r2SCAN+rVV10 on rescaled r2SCAN geometries predicts that the He interstitial in rhodium aluminide (RhAl) in Pm-3m (other low-energy He position, CN = 1 (Al), 1.05 Å to the nearest regular Al lattice site) (remark: not checked against measurements) has a relative energy (above r2SCAN's most stable site, which has He next to 1 Al and 1 Rh; without zero-point energy) of 0.02 eV.
PBEsol on rescaled r2SCAN geometries gives the S interstitial in titanium disilicide (TiSi<sub>2</sub>) in Cmcm (additional low-energy S_i geometry, neighbours Si ×3 and Ti ×2, nearest pristine-lattice Si site at 1.36 Å) (remark: not checked against measurements) a relative energy (above r2SCAN's most stable site, which has S next to 3 Si and 2 Ti; without zero-point energy) of -0.04 eV.
PBEsol on rescaled r2SCAN geometries gives the P interstitial in titanium monosilicide (TiSi) in Pnma (additional low-energy P_i geometry, neighbours Ti ×4 and Si ×2, nearest pristine-lattice Ti site at 1.85 Å) (remark: not checked against measurements) a relative energy (above r2SCAN's most stable site, which has P next to 4 Ti and 4 Si; without zero-point energy) of 0.18 eV.
DFT-r2SCAN predicts that the Cl interstitial in titanium monocarbide (TiC) in Fm-3m (another low-energy configuration, substitutional Cl on the C sublattice with the ejected C left off-lattice, Cl with 6 Ti and 5 C neighbors and 0.05 Å from the closest C site of the perfect crystal) (remark: not checked against measurements; the lowest interstitial has a host atom off its site, which may take a high barrier to reach) has a relative energy (above r2SCAN's most stable site, which has Cl next to 6 Ti and 4 C, host C displaced off the lattice sites; without zero-point energy) of 0.02 eV.